[r2SCAN+rVV10] GaGeTe(0001) (R3̄m) covered by CaO₂H₂(0001) (P3̄m1): work of separation = 0.205 J/m², shortest distance across = 2.62 Å, interface dipole = -0.161 eV
[DFT (r2SCAN)] monoclinic HfTa₅Ni₆Al₆ (Cm): density = 10.50 g/cm³, energy above competing phases = 28 meV/atom, cohesive energy = 5.81 eV/atom, states at Fermi level = 0.71 per eV per atom
[r2SCAN+rVV10] Ca-terminated CaZrO₃(010) (orthorhombic perovskite type)/Pt(001) interface: spacing = 2.32 Å
[HSE06+SOC] InₓGa₁₋ₓAs (x = 0.875)/AlAs₁₋ₓSbₓ (x = 0.75) heterostructure, pseudomorphic on In₀.₆₂₅Al₀.₃₇₅As(001): electron barrier from the first layer into the second = 1.09 eV, hole barrier from the first layer into the second = -0.123 eV, computed first layer's gap = 0.362 eV, computed second layer's gap = 1.33 eV
[r2SCAN+rVV10] Pm-3m HoRh(110) on I-42d ZnSiAs2(110): shortest distance across = 2.31 Å, interface dipole = -0.691 eV
[hybrid DFT (HSE06)] rhombohedral BeB₁₂N₂ (R3̄m): computed band gap = 3.82 eV
[r2SCAN+rVV10] GeSe(100) (Pnma) covered by Mo(111) (Im3̄m) (remark: this method failed a lab check: work of separation): work of separation = 2.83 J/m²
[HSE06+SOC] In₀.₅Ga₀.₅As₀.₀₆₂₅Sb₀.₉₃₇₅/AlSb heterostructure, pseudomorphic on In₀.₁₂₅Al₀.₈₇₅Sb(001): electron barrier from the first layer into the second = 0.740 eV, hole barrier from the first layer into the second = 0.483 eV, computed first layer's gap = 0.239 eV, computed second layer's gap = 1.46 eV
[r2SCAN+rVV10 with HSE06 band edges] BaS(100) (Fm3̄m) contacted by ZrN(100) (Fm3̄m), lattice match 2 (remark: this method failed a lab check: a barrier's change between two metals on one substrate): electron barrier = 0.107 eV, hole barrier = 2.96 eV
[r2SCAN with HSE06 band edges] WSi₂ on ZnS(110) (remark: this method failed a lab check: a barrier's change between two contacts on one III–V crystal; this method failed a lab check: a barrier's change between two nitrides or other such compounds on Si or Ge): electron barrier = 1.47 eV, hole barrier = 1.88 eV
[r2SCAN+rVV10 with HSE06 band edges] F-43m InP(110) on R-3 BaSnF6(01-12): valence offset (film less substrate) = 4.94 eV, conduction offset (film less substrate) = -1.42 eV
[r2SCAN+rVV10] Pm-3m LuMg(110) on P63mc GaN(11-20) (remark: this method failed a lab check: work of separation): work of separation = 2.56 J/m²
[r2SCAN+rVV10] SrS(100) (Fm3̄m) covered by WSi₂(001) (I4/mmm) (remark: this method failed a lab check: work of separation): work of separation = 0.771 J/m²
[r2SCAN+rVV10] Cs₂PtCl₆(100) (Fm3̄m) covered by NaF(100) (Fm3̄m): work of separation = 0.150 J/m², shortest distance across = 2.85 Å, interface dipole = -0.135 eV
[DFT (PBEsol)] tetragonal ordered Zr₀.₅Ti₀.₅Al₃ (P4/mmm): formation energy = -0.43 eV per atom
[r2SCAN+rVV10 with HSE06 band edges] BaZrO₃(100) (Pm3̄m)/Si(110) (Fd3̄m) junction, lattice match 2: valence offset (film less substrate) = -2.41 eV, conduction offset (film less substrate) = 1.16 eV
[r2SCAN+rVV10] LiZnN(110) (F4̄3m) covered by NaBr(110) (Fm3̄m): work of separation = 0.626 J/m², shortest distance across = 2.40 Å, interface dipole = -0.134 eV
[r2SCAN+rVV10] HfSiO₄(101) (I4₁/amd) covered by AlInP₂(112) (P4̄m2) [zincblende (110)]: work of separation = 0.830 J/m², shortest distance across = 1.86 Å, interface dipole = 1.21 eV
[r2SCAN+rVV10 with HSE06 band edges] Sr₂SnS₄(100) (Ama2)/MnO₂(100) (P4₂/mnm) junction: valence offset (film less substrate) = 0.627 eV, conduction offset (film less substrate) = 2.44 eV
[r2SCAN+rVV10 with HSE06 band edges] MgBr₂(0001) (P3̄m1)/Sm₂O₂S(0001) (P3̄m1) junction (remark: 4f levels left out): valence offset (film less substrate) = -2.63 eV, conduction offset (film less substrate) = -1.10 eV
[r2SCAN+rVV10] Ba₂NF(101̄4) (R3̄m) covered by CaS(100) (Fm3̄m): work of separation = 0.922 J/m², shortest distance across = 2.46 Å, interface dipole = 2.02 eV
[DFT (PBEsol)] hexagonal TaWCo₆ (P6̄m2): formation energy = -0.21 eV per atom
[r2SCAN+rVV10 with HSE06 band edges] PtTe2 on MoSe2: electron barrier from the lower sheet into the upper = -0.159 eV
[r2SCAN+rVV10] RuSe₂(100) (Pa3̄) covered by Te(101̄0) (P3₁21): work of separation = 0.948 J/m², shortest distance across = 2.57 Å, interface dipole = -0.209 eV
[a dielectric-dependent hybrid+SOC] BaHfₓTi₁₋ₓO₃ (x = 0.25)/SrSnO₃ heterostructure, pseudomorphic on BaHf₀.₂₅Ti₀.₇₅O₃(001): hole barrier from the first layer into the second = 0.735 eV, computed first layer's gap = 3.42 eV, computed second layer's gap = 4.32 eV
[HSE06+SOC] InₓGa₁₋ₓN (x = 0.125)/AlₓGa₁₋ₓN (x = 0.375) heterostructure, pseudomorphic on GaN(0001): electron barrier from the first layer into the second = 0.761 eV, computed first layer's gap = 2.75 eV, computed second layer's gap = 3.88 eV
[r2SCAN+rVV10 with HSE06 band edges] ZnO(112̄0) (P6₃mc)/CuBSe₂(101) (I4̄2d) junction: valence offset (film less substrate) = -1.90 eV, conduction offset (film less substrate) = -1.72 eV
[DFT (r2SCAN)] hexagonal Hf₆CoSb₂ (112̄1) surface (P6̄2m), non-spin-polarized: surface energy = 1.75 J/m²
[r2SCAN+rVV10] GdVO₄(110) (I4₁/amd) covered by KCl(100) (Fm3̄m): work of separation = 0.353 J/m², shortest distance across = 2.56 Å, interface dipole = -1.37 eV
[r2SCAN+rVV10 with HSE06 band edges] ML InSe contacted by Bi(0001) (remark: this method failed a lab check: a barrier's change between two contacts, against spectra): electron barrier = 0.231 eV, hole barrier = 2.18 eV
[r2SCAN+rVV10 with HSE06 band edges] Pd(001) on YPO4(100) (zircon structure): electron barrier = 4.20 eV
[r2SCAN+rVV10] SiO₂(001) (P4₁2₁2) covered by LaNbO₄(110) (C2/c): shortest distance across = 1.60 Å